DFT results

1. isolated neutral Te–Lu atom pair, lowest potential curve found, separated-atom asymptote set to zero: scalar-relativistic CCSD(T) (remark: not checked against measurements) interaction energy ΔE_int at 0.6 Å 2141.1 eV, interaction energy ΔE_int at 0.7 Å 1223.4 eV, interaction energy ΔE_int at 0.8 Å 720.3 eV, interaction energy ΔE_int at 0.9 Å 442.6 eV, interaction energy ΔE_int at 1 Å 283.7 eV, interaction energy ΔE_int at 1.1 Å 186.2 eV
2. α-Ga₂O₃ (R3̄c, rhombohedral), B(Ga) center, neutral, B relaxed off-center, defect concentration 1 × 10²⁰ cm⁻³: HSE06 (partly with r2SCAN force constants) + T-matrix and Boltzmann transport (remark: the same calculation in r2SCAN missed its lab check; the change in the bonds probably reaches beyond the atoms calculated) mean inverse phonon lifetime at 1.5 THz from defect-induced force-constant changes alone 3.3 ns⁻¹, mean inverse phonon lifetime at 2 THz from defect-induced force-constant changes alone 13 ns⁻¹, mean inverse phonon lifetime at 3 THz from defect-induced force-constant changes alone 150 ns⁻¹, mean inverse phonon lifetime at 4 THz from defect-induced force-constant changes alone 120 ns⁻¹, mean inverse phonon lifetime at 6 THz from defect-induced force-constant changes alone 120 ns⁻¹, mean inverse phonon lifetime at 8 THz from defect-induced force-constant changes alone 150 ns⁻¹
3. bare Ru(0001), reaction HfCl4 → HfCl3* + Cl* at a full inhibitor layer of CF3COOH (bound by CF3COOH → C2O2F3* + ½ H2; 6.3 per nm²), less one molecule per cell,, 1.57 nm² cell, gas at 10 Pa: transition-state theory on rev-vdW-DF2//r2SCAN+rVV10 (remark: not checked against measurements; from a constrained structure, not a true saddle; includes a rearrangement of the surface; the inhibitors move aside, over an unknown barrier; the top may be a constrained point on the way into the layer; with estimated vibrations) log10 of the net rate per site in s⁻¹ at 150 °C, ignoring competing reactions -11.3, log10 of the net rate per site in s⁻¹ at 250 °C, ignoring competing reactions -9.1, log10 of the net rate per site in s⁻¹ at 350 °C, ignoring competing reactions -7.6
4. amorphous HfO2 with 6.7 OH per nm², reaction [C5H13O2Si]* + Hf(MeCp)2Me(OMe) → Me* + [C5H13O2Si]Hf(MeCp)2(OMe)* (Hf(MeCp)2Me(OMe) = methoxo(methyl)bis(methylcyclopentadienyl)hafnium) at a full inhibitor layer of trimethoxy(propyl)silane (bound by Si(nPr)(OMe)3 + H* → SiC5H13O2* + CH4O; 2.5 per nm²), 1.19 nm² cell: optB88-vdW//r2SCAN+rVV10 (remark: not checked against measurements; from a constrained structure, not a true saddle; one patch of a glass that a learned potential made) apparent barrier (transition state vs. separated reactants) 2.30 eV, activation barrier from the adsorbed state 3.39 eV
5. a-InGaZnO₄ at a low density of 4.75 g/cm³, Zn atom (neighbours O at 1.89, 1.90 and 2.04 Å; nearest metal In at 2.83 Å; 1.87 Å from the defect) at an O vacancy (charge +1; the missing O was bonded to 1 In, 1 Ga and 1 Zn; nearest metals Zn at 1.9 Å, In at 2.1 Å, Ga at 2.1 Å, Ga at 3.1 Å and Zn at 3.7 Å): LAK on r2SCAN geometries (remark: not checked against measurements; a learned potential made the glass; the isotropic part lacks core polarization; this form is never the stable one in HSE06) ⁶⁷Zn isotropic hf coupling 59.7 MHz, principal value of A(⁶⁷Zn) with the smallest magnitude 53.4 MHz, ⁶⁷Zn hyperfine tensor eigenvalue of second-largest magnitude 54.2 MHz, principal value of A(⁶⁷Zn) with the largest magnitude 71.5 MHz
6. an isolated pair of neutral Mn and Pd atoms, lowest electronic state found, classical scattering by the repulsive part of the potential, by centre-of-mass energy: scalar-relativistic CCSD(T) (remark: not checked against measurements; less sure, as one determinant describes the pair poorly) transport cross section at 100 eV 3.86 Å², transport cross section at 300 eV 2.44 Å², transport cross section at 1000 eV 1.38 Å², transport cross section at 3000 eV 0.736 Å²
7. pseudomorphic Au on Ir(100), 3 monolayers: r2SCAN+rVV10 work function 5.30 eV, d_min(first layer–Ir_sub) 2.88 angstrom, first-layer Bader charge per atom -0.04 e, magnitude of the topmost atomic layer's Hirshfeld magnetic moment per atom (spin only) 0.00 Bohr magnetons, d-band center of the top layer relative to the Fermi level -3.72 eV
8. a-Al₂O₃ slab with 7.2 surface OH per nm², tetrakis(ethylmethylamido)hafnium adsorbed, lateral cell area: 2.22 nm²: ωB97M-V//r2SCAN+rVV10 (remark: not checked against measurements; includes a surface proton's move; one patch of a glass that a learned potential made; the slab has a lower form) energy of molecular adsorption, with negative values meaning bound -1.75 eV
9. bare (101) surface of anatase TiO₂, ordered monolayer of the thiol C12H26S (R-SH → RS* + H*, R = dodecyl, H* on a surface anion), surface density 5.17 molecules per nm², 2 in each cell: optB88-vdW on rev-vdW-DF2 geometries (remark: not checked against measurements; protons moved, so the layer isn't quite the equation's product) average reaction energy per adsorbate (uncoated surface and gas as reference, negative = favourable) -2.16 eV
10. β-Si₃N₄, Mg(Si) center: r2SCAN with HSE06 band edges (remark: the host's gap may be too narrow) (−/2−) level relative to the valence band maximum 1.62 eV, (−/2−) level's depth below the conduction band minimum 4.15 eV
11. the gas-phase dissociative ionization e⁻ + SeMe(SMe) → SeMe⁺ + SMe + 2 e⁻: B2GP-PLYP-D3(BJ)//ωB97X-D3(BJ) (remark: not checked against measurements) 0 K thermochemical limit for the reaction 11.15 eV
12. wurtzite AlN doped with 2.08% B on the cation sites, zero external stress, random alloy modelled by one Al₄₇BN₄₈ SQS: HSE (remark: this method missed its lab check) calculated E_gap (counting any defect levels) 5.63 eV
13. RhSn₄ (I4₁/acd, tetragonal), r2SCAN lattice parameters and atomic positions: r2SCAN + Boltzmann transport with a constant mean free path (remark: this method missed its lab check; a component's sign depends on the scattering that is assumed; the bands' parts of the mean Hall coefficient nearly cancel, so unequal scattering could change even its sign) 295 K ordinary Hall coeff. (low field, B along a, − for electrons, + for holes) 2.05 ×10⁻¹⁰ m³/C, ordinary weak-field Hall coefficient at 295 K with the field along the c axis (negative for electron-like carriers) -2.04 ×10⁻¹⁰ m³/C, 295 K ordinary Hall coeff. (low field, avg. over directions, − for electrons, + for holes) 0.687 ×10⁻¹⁰ m³/C
14. clean Si(001)-2x1 with its in-plane lattice constant changed by −3.0%, reaction SiH4(g) → SiH3* + H* (dissociative adsorption) at the two atoms of one dimer (bare Si and bare Si), 2.22 nm² slab cell: transition-state theory on r2SCAN+rVV10 (remark: this method missed its lab check on barriers) log10(rate/s⁻¹) per free site from the gas at 1 Torr, 400 °C 3.4, log10(rate/s⁻¹) per free site from the gas at 1 Torr, 600 °C 3.3, log10(rate/s⁻¹) per free site from the gas at 1 Torr, 800 °C 3.3, log10(rate/s⁻¹) per free site from the gas at 1 Torr, 1000 °C 3.4, log10[k(400 °C)/s⁻¹], starting from the adsorbed state 9.9, log10[k(600 °C)/s⁻¹], starting from the adsorbed state 10.3
15. GaAs(110), with one OH on each top Ga and one H on each top As, etch step *Ga + *AsH2 + HCl(g) → *Ga-Cl + AsH3(g) (HCl turning AsH2 into AsH3; once the site has reacted with 1 HCl), 1.35 nm² cell: r2SCAN+rVV10 (remark: a surface atom is also pulled from its site; the surface is metastable, as it has a lower form) d(Ga–Cl) of the new bond in the product 2.18 angstrom
16. reaction Mo(CH₂CHCH₂)* + H* → Mo* + CH₃CHCH₂* on Mo(321): RPBE//rev-vdW-DF2 (remark: this method puts whole depositions too far uphill) ΔE_rxn (species adsorbed separately) 0.72 eV
17. gas-phase reaction Te(NEt2)2 → Te(NHEt)(NEt2) + C2H4: ωB97M(2)//PBE0-D3(BJ) (remark: not checked against measurements) ΔH‡_298K for a single step 263.4 kJ mol⁻¹
18. ionizing electron–Fe(CO)(NO)₂ collision in the gas phase that yields the Fe(NO)₂ cation, a neutral CO fragment and 2 free electrons: ωB97M-V//ωB97X-D3(BJ) (remark: not checked against measurements; spin-contaminated) 0 K thermochemical limit for the reaction 8.88 eV
19. Ir adatom on a free-standing 1H-MoS₂ monolayer with a nearest-neighbour S divacancy in the top layer: rev-vdW-DF2 on r2SCAN+rVV10 geometries (remark: not checked against measurements; the highest hop lies on one face, not in the crossing) activation energy for passing through the sheet from above, starting from the landing site 3.44 eV, through-layer migration barrier for an atom landing on the lower face, relative to its landing site 1.34 eV
20. dangling bond of Ge3≡Ge• type near the Ge(001)/GeO₂ interface, 1.5 Å into the Ge from interface 2, total charge 0, reaction: Ge-H → bare Ge + H in a nearby bond: r2SCAN + transition-state theory with a kT/h prefactor (remark: one path at one site in one model; may include a change elsewhere in the stack; more than one step, with one saddle converged; not checked against measurements) log10 of the ZPE-corrected forward rate constant in s⁻¹ at 125 °C -7.3, log10 of the ZPE-corrected forward rate constant in s⁻¹ at 400 °C 1.2
21. gas-phase reaction CH2CNH → CH2CN + H: a collision-limit estimate on CCSD(T)//PBE0-D3(BJ) with Lindemann falloff (remark: not checked against measurements) log10 of the upper limit to the rate constant in s⁻¹ at 300 °C in 100 Pa of N₂ -11.9
22. stack of two identically oriented WSi₂N₄ monolayers in the AbBcBbA BcCaCcB arrangement, sites labeled bottom to top, uppercase for anions, external vertical field D/ε0, upward taken as positive, frozen geometry, potential in the vacuum above minus that below, external linear potential removed: LDA (remark: not checked against measurements) electrostatic potential jump at a displacement field of 2 V/nm 3228.8 mV
23. N vacancy with added 2 H near the interface of SiO2 on GaN(1-100), within GaN, 0.5 Å from interface no. 1: HSE (remark: one site in one model; the passivant doesn't stay bonded at the defect) total spin magnetic moment (q = +3) 0.00 Bohr magnetons
24. a free-standing (10-10) film of 6 cation layers cut from wurtzite (P63mc) GaN, 2×1 cell, with 5 H2O taken up on each face per 33 Å² cell: one-shot HSE06 on r2SCAN+rVV10 orbitals and geometries (remark: not checked against measurements; some molecules are loosely bound and turn easily; sensitive to the arrangement of H; the k-mesh can miss a band edge) electron affinity measured from the bulk EC to the mean of the two surface vacuum levels 4.36 eV
25. HN(CH₃)₂* dissociation to N(CH₃)₂* + H* over Si-terminated TiSi(210) (lattice constants b < c < a): rev-vdW-DF2 (remark: not checked against measurements) ΔE_rxn (species adsorbed separately) 0.31 eV
26. ReBr⁻ + O dissociation channel of electron attachment to an isolated ReOBr molecule: PBE0-D3(BJ)//ωB97X-D3(BJ) (remark: not checked against measurements; includes a large, rough spin-orbit shift) 0 K thermochemical limit for the reaction 4.86 eV
27. the gas-phase oxidative addition WCp2 + H2O → WHCp2(OH): ωB97X-D3(BJ) Hirshfeld charge on W in the product 0.32 e
28. amorphous indium gallium zinc oxide with an atomic ratio of In:Ga:Zn = 1:3:2, O atom (bonded to 2 Ga and 1 Zn; 3.32 Å from the defect) at an O vacancy (charge +2; the missing O was bonded to 1 Ga and 2 Zn; nearest metals Zn at 2.4 Å, Zn at 2.6 Å, Ga at 2.8 Å, Ga at 3.4 Å and Ga at 3.4 Å): r²SCAN (remark: such values missed their lab check; a learned potential made the glass) nuclear quadrupole coupling constant C_Q of ¹⁷O 5.06 MHz, electric-field-gradient (EFG) asymmetry η 0.68
29. RuAl (CsCl prototype), Σ5 (210)[001] symmetric tilt GB, Si on Al site, Γ = 1/1.19 atoms/nm²: r²SCAN (remark: not checked against measurements; the host has moments that may be an artifact) Rice-Wang change in work of separation per solute atom, solute at its most stable site on either fracture surface (negative if embrittling) 0.27 eV, solute-induced change in work of separation, with the solute at its most stable site on either fracture surface 0.04 J/m^2, solute segregation energy to the free surface of RuAl, substitutional bulk reference, most favourable site on either fracture surface (negative favours segregation) -0.12 eV
30. gas-phase dissociative ionization e⁻ + ReO3(OMe) → ReO2(OMe) + O⁺ + 2 e⁻: CCSD(T)//ωB97X-D3(BJ) (remark: not checked against measurements; some of this molecule's thresholds have a large triples correction) 0 K thermochemical limit for the reaction 19.33 eV
31. HfRhGe (Pnma, orthorhombic), relaxed using the r2SCAN functional, b the shortest axis and c the longest: PBEsol + Boltzmann transport with a constant mean free path (remark: the same calculation in r2SCAN missed its lab check) 1/(e·abs(mean RH)) at 295 K 7.25 ×10²² cm⁻³, Hall mobility μH at 295 K per nanometer of mean free path 0.522 cm²/(V s)
32. *SiHF₂ → *SiHF + *F on TaSi₂(101̄2) (Si-terminated): optB88-vdW//rev-vdW-DF2 (remark: not checked against measurements; the surface itself rearranges) ΔE_rxn (species adsorbed separately) -0.07 eV